## tetragonal ZnIn₂SnAs₄ (zinc indium tin arsenide) (I4̄2m), Au at the Zn position, 1 in 4
DFT (LDA) results
remark: doubtful: it includes the strain energy of another functional's geometry
substitution energy: 0.97 eV

## tetragonal Nb₃Si₂ (niobium silicide) (P4/mbm), Pb at the Nb position (6-fold site), 1 in 18
optPBE-vdW results
remark: doubtful: it includes the strain energy of another functional's geometry
substitution energy: 4.42 eV